compound; system; functional; remark; activation barrier (from the start of the path) [eV]; reverse barrier (from the adsorbed products) [eV]; overall barrier (largest rise from any state to a later one, desorption included) [eV]
a-SiO2 with 4.1 OH/nm²; "reaction O-H* + O-VOCl2* → (O)2VOCl* + HCl (later ligand exchange; following O-H* + VOCl3 → O-VOCl2* + HCl; the grafted V is bonded to one O of the surface), surface supercell of 1.45 nm²"; HSE06-D3(BJ)//r²SCAN+rVV10; "r2SCAN+rVV10 missed its lab check on barriers; one patch of a glass that a learned potential made"; 0.74; 0.32; 0.75